Calculated properties

Q: What does PBE+D3(BJ) give for WHf3Se8 (space group Pmm2, orthorhombic)?
A: The D(E) averaged from about 0.4 eV below to about 0.4 eV above EF is 0.417 states/eV per atom.

Task: estimate the DFT-r2SCAN result for ordered PtGe0.25Si0.75 (space group Pmc21, orthorhombic).
Answer: D(E) averaged from about 0.4 eV below to about 0.4 eV above EF 0.244 states/eV per atom

Q: What does r2SCAN+D3(BJ) give for Heusler CuAuZn2?
A: The D(E) averaged from about 0.4 eV below to about 0.4 eV above EF is 0.235 states/eV per atom.

Task: estimate the DFT-r2SCAN result for thiospinel Co3S4.
Answer: D(E) averaged from about 0.4 eV below to about 0.4 eV above EF 0.646 states/eV per atom

Task: estimate the DFT (LDA) result for Br substituting for S (site 6 of 6) in Mo3VS6Te2 (space group P3m1) (1 in 18).
Answer: D(E) averaged from about 0.4 eV below to about 0.4 eV above EF 0.391 states/eV per atom, spin polarisation near the Fermi level -8.75 %, total magnetization of the cell 2.176 μ_B and maximum spin magnetic moment on a single atom 0.753 μ_B

Q: What does DFT-r2SCAN give for FeMoAs2 (space group Pmn21, orthorhombic)?
A: The D(E) averaged from about 0.4 eV below to about 0.4 eV above EF is 0.522 states/eV per atom, the spin polarisation near the Fermi level is -31.18 % and the maximum spin magnetic moment on a single atom is 2.418 μ_B.

Q: What does DFT-PBE give for Ta3Si3C5 (space group Cm, monoclinic)?
A: The D(E) averaged from about 0.4 eV below to about 0.4 eV above EF is 0.185 states/eV per atom.

Q: What does DFT-PBE give for a neutral vacant Mo site (Va_Mo) (site 1 of 2) in TaW2Mo2N5 (space group P3m1, trigonal) (40-atom simulation cell)?
A: The D(E) averaged from about 0.4 eV below to about 0.4 eV above EF is 0.443 states/eV per atom.

Task: estimate the DFT-PBE result for a sheet of SnWS4.
Answer: D(E) averaged from about 0.4 eV below to about 0.4 eV above EF 0.311 states/eV per atom

Q: What does r2SCAN+rVV10 give for a substitutional Sb impurity at the Ge site (Sb_Ge) (next to 1 Ge and 3 Sn) in ordered Sn0.25Si0.25Ge0.5 (space group P3m1, trigonal) (1 of 18 replaced)?
A: The D(E) averaged from about 0.4 eV below to about 0.4 eV above EF is 0.137 states/eV per atom.

Task: estimate the DFT-PBE result for O substituting for N (site 4 of 8) in Hf5Zr2NbN8 (space group Pm) (12.5% O).
Answer: D(E) averaged from about 0.4 eV below to about 0.4 eV above EF 0.309 states/eV per atom

Q: What does optB88-vdW give for TiMo2Si6 (space group C222, orthorhombic)?
A: The D(E) averaged from about 0.4 eV below to about 0.4 eV above EF is 0.353 states/eV per atom.

Task: estimate the DFT-r2SCAN result for a neutral vacant Pd site (Va_Pd) (site 2 of 2) in MnPd2 (space group Pnma, orthorhombic) (24-atom simulation cell).
Answer: D(E) averaged from about 0.4 eV below to about 0.4 eV above EF 0.347 states/eV per atom, total magnetization of the cell 0.032 μ_B and maximum spin magnetic moment on a single atom 4.194 μ_B

Task: estimate the DFT-r2SCAN result for Ni2Pd2Pt2Si3 (space group Amm2, orthorhombic).
Answer: D(E) averaged from about 0.4 eV below to about 0.4 eV above EF 0.226 states/eV per atom and alloy formation enthalpy from the Amm2 parent compounds Pd4Pt2Si3 and Ni4Pt2Si3 52.22 meV/atom

Q: What does DFT-r2SCAN give for a neutral Pd self-interstitial (Pd_i) in PdNiSi4 (space group R-3m, rhombohedral) (24-atom simulation cell)?
A: The D(E) averaged from about 0.4 eV below to about 0.4 eV above EF is 0.312 states/eV per atom.

Task: estimate the DFT-r2SCAN result for ZrTiSe4 (space group P2/m) (under -1.5% of biaxial strain in the (100) plane).
Answer: D(E) averaged from about 0.4 eV below to about 0.4 eV above EF 0.196 states/eV per atom

Q: What does DFT (LDA) give for CuSe2 (space group Pa-3)?
A: The D(E) averaged from about 0.4 eV below to about 0.4 eV above EF is 0.564 states/eV per atom.

Task: estimate the DFT-PBEsol result for B substituting for N (next to 3 Hf and 3 Zr) in HfZrTiN3 (space group P3m1) (1 in 12).
Answer: D(E) averaged from about 0.4 eV below to about 0.4 eV above EF 0.341 states/eV per atom

Q: What does DFT-PBEsol give for a substitutional Zn impurity at the Al site (Zn_Al) in FeIrAl2 (space group Fm-3m, cubic) (with 6.25% zinc) (remark: doubtful)?
A: The D(E) averaged from about 0.4 eV below to about 0.4 eV above EF is 0.664 states/eV per atom and the spin polarisation near the Fermi level is -40.91 %.

Q: What does DFT-r2SCAN give for a substitutional Sn impurity at the Bi site (Sn_Bi) in In2GaP2Bi (space group P3m1, trigonal) (1 of 4 replaced)?
A: The D(E) averaged from about 0.4 eV below to about 0.4 eV above EF is 0.092 states/eV per atom.

Task: estimate the DFT-r2SCAN result for a substitutional Cd impurity at the In site (Cd_In) (site 1 of 2) in ordered In0.75Ga0.25Te (space group P-1, triclinic) (1 of 12 replaced).
Answer: D(E) averaged from about 0.4 eV below to about 0.4 eV above EF 0.376 states/eV per atom

Task: estimate the DFT-PBEsol result for a substitutional W impurity at the Re site (W_Re) in ThReB4 (space group Cmmm, orthorhombic) (1 of 4 replaced).
Answer: D(E) averaged from about 0.4 eV below to about 0.4 eV above EF 0.317 states/eV per atom

Q: What does DFT-PBE give for rhombohedral Sb?
A: The D(E) averaged from about 0.4 eV below to about 0.4 eV above EF is 0.234 states/eV per atom.

Q: What does PW91 give for ordered Pt2Ge1.5Si1.5 (space group P-6m2, hexagonal)?
A: The D(E) averaged from about 0.4 eV below to about 0.4 eV above EF is 0.314 states/eV per atom.

Task: estimate the DFT-r2SCAN result for Si substituting for Ge (site 1 of 2) in Ni3Zn3Ge2 (space group Pmm2) (12.5% Si).
Answer: D(E) averaged from about 0.4 eV below to about 0.4 eV above EF 0.395 states/eV per atom

Task: estimate the SCAN result for Al substituting for Si (next to 6 Co, 1 Ni and 6 Si) in Co3NiSi4 (space group R3) (12.5% Al).
Answer: D(E) averaged from about 0.4 eV below to about 0.4 eV above EF 0.277 states/eV per atom

Task: estimate the DFT-PBEsol result for a substitutional Y impurity at the Ca site (Y_Ca) in CrB-type CaSi (space group Cmcm, orthorhombic) (1 of 16 replaced).
Answer: D(E) averaged from about 0.4 eV below to about 0.4 eV above EF 0.451 states/eV per atom

Q: What does DFT-PBE give for As substituting for C in Si5C (space group I-4m2) (1 in 5)?
A: The D(E) averaged from about 0.4 eV below to about 0.4 eV above EF is 0.127 states/eV per atom.

Task: estimate the DFT-r2SCAN result for a substitutional In impurity at the Au site (In_Au) in B2 AuZn (space group Pm-3m, cubic) (with 25% indium).
Answer: D(E) averaged from about 0.4 eV below to about 0.4 eV above EF 0.248 states/eV per atom

Task: estimate the DFT-PBE result for a neutral B interstitial defect (B_i) in MoW2N3 (space group R32, rhombohedral) (24-atom simulation cell).
Answer: D(E) averaged from about 0.4 eV below to about 0.4 eV above EF 0.447 states/eV per atom

Task: estimate the AM05 result for TiVRuC (space group P-3m1, trigonal).
Answer: D(E) averaged from about 0.4 eV below to about 0.4 eV above EF 0.689 states/eV per atom

Task: estimate the DFT-r2SCAN result for Zr substituting for Li in Li (space group Im-3m) (1 in 54).
Answer: D(E) averaged from about 0.4 eV below to about 0.4 eV above EF 0.501 states/eV per atom